{"formula": "reaction Mo(NH3)(Cp)* → Mo(Cp)* + NH3* on Mo/N-terminated β-Mo2N(001)", "xc": "harmonic transition-state theory on rev-vdW-DF2", "remark": "this method missed its lab check on barriers", "log10 of the forward rate constant in s⁻¹ (200 °C)": 12.5, "log10 of the forward rate constant in s⁻¹ (300 °C)": 12.7, "log10 of the forward rate constant in s⁻¹ (400 °C)": 12.8}
{"formula": "the reaction COOH* → COH* + O* on Ru(0001)", "xc": "harmonic transition-state theory on optB88-vdW//rev-vdW-DF2", "remark": "the same calculation in rev-vdW-DF2 missed its lab check on barriers", "log10 of the forward rate constant in s⁻¹ (200 °C)": 0.9, "log10 of the forward rate constant in s⁻¹ (300 °C)": 3.0, "log10 of the forward rate constant in s⁻¹ (400 °C)": 4.5, "log10 of the backward rate constant in s⁻¹ (300 °C, per site at unit coverages)": -4.3}
{"formula": "surface reaction SiF₃N(CH₃)₂_ads → SiF₂N(CH₃)₂_ads + F_ads on NiSi(111), Ni/Si termination", "xc": "harmonic transition-state theory on rev-vdW-DF2", "remark": "this method missed its lab check on barriers; the saddle is mainly another motion than the bond's breaking", "log10 of the forward rate constant in s⁻¹ (200 °C)": 6.8, "log10 of the forward rate constant in s⁻¹ (300 °C)": 7.7, "log10 of the forward rate constant in s⁻¹ (400 °C)": 8.3, "log10 of the backward rate constant in s⁻¹ (300 °C, per site at unit coverages)": -3.3, "log10 of the reaction probability per collision from the gas (300 °C)": -5.1}
{"formula": "elementary step CCHOH* + * → CCHO* + H* on Ir(111)", "xc": "harmonic transition-state theory on optB88-vdW//rev-vdW-DF2", "remark": "the same calculation in rev-vdW-DF2 missed its lab check on barriers", "log10 of the forward rate constant in s⁻¹ (200 °C)": 8.8, "log10 of the forward rate constant in s⁻¹ (300 °C)": 9.6, "log10 of the forward rate constant in s⁻¹ (400 °C)": 10.1, "log10 of the backward rate constant in s⁻¹ (300 °C, per site at unit coverages)": 9.2}
{"formula": "the reaction MoH2(EtCp)2* + O* → MoH2(cyclo[C(CHCH3)CHCHCHCH])(EtCp)* + OH* on Mo(110)", "xc": "harmonic transition-state theory on RPBE//rev-vdW-DF2", "log10 of the forward rate constant in s⁻¹ (200 °C, per site at unit coverages)": -4.4, "log10 of the forward rate constant in s⁻¹ (300 °C, per site at unit coverages)": -1.5, "log10 of the forward rate constant in s⁻¹ (400 °C, per site at unit coverages)": 0.6, "log10 of the backward rate constant in s⁻¹ (300 °C, per site at unit coverages)": 6.2}
{"formula": "the reaction Si(CH3)(N(C(CH3)(NCH3))(CH3))* → SiN(C(CH3)(NCH3))(CH3)* + CH3* on Cu(111)", "xc": "harmonic transition-state theory on rev-vdW-DF2", "remark": "this method missed its lab check on barriers", "log10 of the forward rate constant in s⁻¹ (200 °C)": -2.3, "log10 of the forward rate constant in s⁻¹ (300 °C)": 0.3, "log10 of the forward rate constant in s⁻¹ (400 °C)": 2.1, "log10 of the backward rate constant in s⁻¹ (300 °C, per site at unit coverages)": 7.9}
{"formula": "elementary step CHCHCHC* + * → CCHCHC* + H* on Rh(211)", "xc": "harmonic transition-state theory on RPBE//rev-vdW-DF2", "log10 of the forward rate constant in s⁻¹ (200 °C)": 7.7, "log10 of the forward rate constant in s⁻¹ (300 °C)": 8.7, "log10 of the forward rate constant in s⁻¹ (400 °C)": 9.4, "log10 of the backward rate constant in s⁻¹ (300 °C, per site at unit coverages)": 7.5}
{"formula": "reaction Ni(iPr-amd)* → Ni* + iPr-amd* on Si-terminated NiSi2(111)", "case": "iPr-amd: N,N'-diisopropylacetamidinate", "xc": "harmonic transition-state theory on rev-vdW-DF2", "remark": "this method missed its lab check on barriers; the surface itself rearranges; the barrier may be too low, as DFT didn't follow the whole path", "log10 of the forward rate constant in s⁻¹ (200 °C)": -2.7, "log10 of the forward rate constant in s⁻¹ (300 °C)": 0.1, "log10 of the forward rate constant in s⁻¹ (400 °C)": 2.1, "log10 of the backward rate constant in s⁻¹ (300 °C, per site at unit coverages)": 4.6}